orthorhombic In5P4As (space group Imm2, orthorhombic)
functional: PET-MAD-S 1.6 (machine-learned potential)
shear modulus (VRH average): 28.57 GPa
Young's modulus (Voigt–Reuss–Hill average): 74.40 GPa